Simulation summary

crystal & symmetry & case & theory & remark & result & measured \\
\hline
Cu$_3$SiAsSe$_3$ & Pmn2$_1$, no. 31 & - & DFT (r2SCAN) & - & bulk modulus 73 GPa & - \\
Fe$_7$Co$_2$ & P-3m1, no. 164 & - & DFT (r2SCAN) & - & largest atom-resolved magnetic moment 2.89 Bohr magnetons; magnetic polarization J 2.49 T; spin polarization ratio at the Fermi energy (absolute value) 23 %; energy of the lowest non-ferromagnetic order relative to the ferromagnetic state 150 meV per magnetic atom & - \\
BaIn$_2$Te$_4$ & Cccm, no. 66 & (010) face & r²SCAN+rVV10 & - & surface energy σ 0.4 J/m^2 & - \\
La$_3$PrSn$_4$O$_{14}$ & R-3m, no. 166 & - & DFT (r2SCAN) & 4f moments left out & total magnetic moment per atom 0.0 μB/atom & - \\
SiB$_2$S$_3$ & Im-3, no. 204 & - & hybrid DFT (HSE06) & - & average volume per atom 22 Å³/atom & - \\
CuZnSn & F-43m, no. 216 & - & r²SCAN+rVV10 & - & average volume per atom 18 Å³/atom & - \\
ScW$_2$C$_3$ & P6$_3$/mmc, no. 194 & (20-21) face & DFT (r2SCAN) & - & surface energy σ 3.0 J/m^2 & - \\
Li2PtSb & F-43m & (221) surface & DFT (r2SCAN) & - & surface energy σ 0.7 J/m^2 & - \\
In$_2$GeCl$_6$ & Fm-3m, no. 225 & - & r²SCAN+rVV10 & - & density 3.82 g/cm³; energy above the convex hull of competing phases 238 meV per atom; cohesive energy 2.97 eV atom⁻¹ & - \\
AgAuICl & Cc, no. 9 & - & HSEsol & - & ε$_{inf}$ 4.08; minimum optical phonon frequency at q = 0 16 cm⁻¹; maximum phonon frequency ω$_{max}$ at Γ (with NAC) 315 cm⁻¹ & - \\
Dy5Ga2Sn9 & Immm & - & DFT (r2SCAN) & - & density 8.39 g/cm³; energy above the convex hull of competing phases 52 meV per atom; DOS at E$_F$ 0.37 per eV per atom & - \\
K$_4$MgP$_{14}$ & C2/c, no. 15 & - & hybrid DFT (HSE06) & - & theoretical direct gap E$_g$^dir 2.81 eV & - \\
Li$_5$MgHf$_{18}$N$_{24}$ & Cmmm, no. 65 & - & DFT (r2SCAN) & - & modulus of rigidity (G) 179 GPa; Young's modulus 432 GPa & - \\
ZnAlSbTe & Pmn2$_1$, no. 31 & wavelength: 248 & hybrid DFT (HSE06) & - & real part of the complex refractive index at 248 nm from HSE06 bands 2.95; HSE06 birefringence at 248 nm 0.032 & - \\
MgZrIrGa & P-3, no. 147 & (11-21) face & DFT (r2SCAN) & - & work function Φ 3.2 eV & - \\
Be$_2$PN$_3$ & Cmc2$_1$, no. 36 & - & hybrid DFT (HSE06) & - & average volume per atom 8 Å³/atom & - \\
LaIr3B2 & P6/mmm & - & DFT (r2SCAN) & - & Young's modulus 304 GPa & - \\
TiRuTe & F-43m, no. 216 & gap: HSE06, wavelength: 1550, thickness: 500 & r²SCAN+rVV10 with independent particles and HSE06's gap & - & spread in the absorption edge across light polarizations 0.00 eV; abs. coeff. (1550 nm) 0.00 per μm; maximum theoretical power conversion efficiency (PCE) of a solar absorber layer 500 nm thick 15.8 %; IPA optical dielectric constant 16.12 & - \\
CuNbO$_3$F & P-1, no. 2 & - & r²SCAN+U & - & modulus of rigidity (G) 45 GPa; Young's modulus 117 GPa & - \\
Lu$_3$YC$_3$ & R3c, no. 161 & - & DFT (r2SCAN) & - & total magnetic moment per atom 0.0 μB/atom & - \\
YFe$_3$RhAs$_{12}$ & R-3, no. 148 & - & DFT (r2SCAN) & - & high-frequency dielectric constant ε$_∞$ (r2SCAN) 25.35 & - \\
antiperovskite Co$_4$N & - & (100) face & DFT (r2SCAN) & - & surface energy σ 1.8 J/m^2 & - \\
RbKHgGe & Ama2, no. 40 & - & G0W0 from r²SCAN & - & electron energy at the onset of rapid impact ionization from G0W0 2.4 eV; theoretical G0W0 quasiparticle gap used in the ionisation rate calculation 0.64 eV; G0W0 onset of fast hole-initiated impact ionisation 1.4 eV; G0W0 electron lifetime at 15 eV above the CBM 0.36 fs & - \\
CsTlCl$_2$ & Fm-3m, no. 225 & - & DFT (r2SCAN) & - & average volume per atom 32 Å³/atom & - \\
WO$_3$ & R3c, no. 161 & - & DFT (r2SCAN) & - & bulk modulus 40 GPa & WO3 (P21/c): bulk modulus = 27 GPa \\
Si$_{11}$As$_7$ & P2/m, no. 10 & temperature: 300 & Boltzmann equation in r²SCAN & - & κ$_l$,avg (300 K, phonon BTE, r2SCAN) 24.25 W/mK; smallest principal value of the lattice thermal conductivity tensor at 300 K calculated with the r²SCAN functional 2.95 W/mK; ratio of the largest to the smallest principal lattice thermal conductivity at 300 K calculated with r2SCAN 17.0; mean fractional phonon linewidth ⟨Γ/ω⟩ at T = 300 K from r²SCAN 0.4 %; relative coherence contribution to the lattice thermal conductivity at 300 K (BTE, r2SCAN) 1.00 % & - \\
TaC & P6$_3$/mmc, no. 194 & - & r²SCAN+rVV10 & - & density 14.51 g/cm³; energy above the convex hull of competing phases 7 meV per atom; cohesive energy 8.74 eV atom⁻¹; DOS at E$_F$ 0.25 per eV per atom & TaC (B1, Fm-3m): cohesive energy = 8.473 eV per atom; TaC (fcc, Fm-3m): density = 14.5 g/cm³ \\
Nb$_{19}$Ge$_5$ & P2/m, no. 10 & (10-2) face & DFT (r2SCAN) & - & surface energy σ 2.3 J/m^2 & - \\
NiGe$_2$SiO$_7$ & P2$_1$, no. 4 & - & r²SCAN+U & - & theoretical bandgap 3.6 eV & - \\
Ti$_8$NbGa$_2$SbH$_3$ & P4/mmm, no. 123 & - & DFT (r2SCAN) & - & average volume per atom 14 Å³/atom & - \\
HgAs2 & I4122 & - & DFT (r2SCAN) & - & ΔH$_f$ 0.0 eV atom⁻¹ & - \\
Fe$_2$Pd & P4/mmm, no. 123 & - & DFT (r2SCAN) & - & density 9.18 g/cm³; energy above the convex hull of competing phases 15 meV per atom; cohesive energy 4.55 eV atom⁻¹; DOS at E$_F$ 0.57 per eV per atom & - \\